Calculated properties

Sb on diamond(111) was studied in r2SCAN, where its energy per unit interface area equals 3.32 J/m^2. Hf5Sn3 on InGaP2(001) was studied in r2SCAN, where its energy per unit interface area equals -0.32 J/m^2. ScH2 on Si(100) was studied in r2SCAN, where its energy per unit interface area equals 0.82 J/m^2. TaSi2 on Ga2AsP(110) was studied in r2SCAN, where its energy per unit interface area equals 1.50 J/m^2. In on ZnS(110) was studied in r2SCAN, where its energy per unit interface area equals -0.05 J/m^2. Ti3Ga on SiGe(110) was studied in r2SCAN, where its energy per unit interface area equals 0.18 J/m^2. RhPb on β-Ga2O3(100) was studied in r2SCAN, where its energy per unit interface area equals 1.31 J/m^2. Within r2SCAN, V on InGaAs2(110) is found to have an energy per unit interface area of 0.08 J/m^2. Within r2SCAN, Rh2Si on InP(110) is found to have an energy per unit interface area of 0.87 J/m^2. Within r2SCAN, MoSi2 on Si(110), with segregated In is found to have an energy per unit interface area of 1.74 J/m^2. Within r2SCAN, VB on 6H-SiC(0001) is found to have an energy per unit interface area of 3.25 J/m^2. Within r2SCAN, La on Si(110) is found to have an energy per unit interface area of -1.72 J/m^2. Ga on Si(110) was studied in r2SCAN, where its energy per unit interface area equals 0.81 J/m^2. Within r2SCAN, YNi3 on GaN(0001) is found to have an energy per unit interface area of 1.03 J/m^2. Within r2SCAN, BaGe6 on Si(001) is found to have an energy per unit interface area of 0.39 J/m^2. Within r2SCAN, VB on ZnO(10-10) is found to have an energy per unit interface area of 2.74 J/m^2. Ta5Si3 on CdSe(0001) was studied in r2SCAN, where its energy per unit interface area equals 1.02 J/m^2. WP2 on InAlP2(110) was studied in r2SCAN, where its energy per unit interface area equals 1.27 J/m^2. Within r2SCAN, ScAs on Si(111) is found to have an energy per unit interface area of 0.47 J/m^2. VNi3 on InAs(110) was studied in r2SCAN, where its energy per unit interface area equals 0.92 J/m^2. YRh5 on GaAs(110) was studied in r2SCAN, where its energy per unit interface area equals -0.53 J/m^2. Within r2SCAN, Ba on AlN(000-1) is found to have an energy per unit interface area of 1.52 J/m^2. Ti3Sb on 4H-SiC(000-1) was studied in r2SCAN, where its energy per unit interface area equals 0.93 J/m^2. ZrAg on β-Ga2O3(-201) was studied in r2SCAN, where its energy per unit interface area equals -3.06 J/m^2. HfSi2 on Si(111), with interfacial F was studied in r2SCAN, where its energy per unit interface area equals 0.16 J/m^2. Zr2Ni on 6H-SiC(0001) was studied in r2SCAN, where its energy per unit interface area equals 0.50 J/m^2. Mg2La on 6H-SiC(0001) was studied in r2SCAN, where its energy per unit interface area equals 1.17 J/m^2. Rh2Si on AlGaAs2(001) was studied in r2SCAN, where its energy per unit interface area equals 1.01 J/m^2. Within r2SCAN, La on α-Ga2O3(11-20) is found to have an energy per unit interface area of -7.85 J/m^2. Within r2SCAN, CuAl on InGaP2(110) is found to have an energy per unit interface area of 0.97 J/m^2. Within r2SCAN, ZrGa2 on O-terminated diamond(001) is found to have an energy per unit interface area of -3.43 J/m^2. Nb3Ga on In2AsP(001) was studied in r2SCAN, where its energy per unit interface area equals -0.23 J/m^2.